DFT results

Compound; System; Theory; Remark; Result
monoclinic HfO2(-111) fluorinated to 18.3 F atoms/nm²; "O atom (bonded to H and O, and to Hf of the surface; donating an H bond to F) of intact adsorbed H2O2, coverage = 0.76/nm2"; r²SCAN+rVV10; "the surface is metastable, as it has a lower form; a bond of the surface opens"; "d_O-H 0.99 Å; bond distance R(O–O) 1.45 Å; adsorbate–substrate bond distance d(O–Hf) 2.33 Å; H···F distance as donor D in D–H···F 1.59 Å; vertical position with respect to the top non-H surface atom prior to adsorption 0.1 Å"
clean bixbyite In2O3(111) surface; O atom (bonded to H and C) of intact adsorbed HCOOH, coverage = 0.56/nm2; r²SCAN+rVV10; "at best metastable, as a reacted form is lower; a bond of the surface opens"; "d_O-H 0.96 Å; d_O-C 1.41 Å; vertical position with respect to the top non-H surface atom prior to adsorption 1.9 Å"
α-cristobalite SiO2(101) surface with 4.9 single silanol groups per nm²; "O atom (in C2H6O2Sb; bonded to H and Sb; accepting an H bond from O, donating an H bond to O) of the adsorbed product of the step O-Sb(OEt)2* + H2O → O-Sb(OH)(OEt)* + EtOH (earlier: Sb(OEt)3 binds at O-H and loses OEt as EtOH), coverage = 0.61/nm2"; r²SCAN+rVV10; the product may have lower forms; "d_O-H 0.98 Å; d_O-Sb 1.96 Å; d(H···A) of the H-bond accepted from O 1.78 Å; H···O distance as donor D in D–H···O 1.98 Å; vertical position with respect to the top non-H surface atom prior to adsorption 1.4 Å"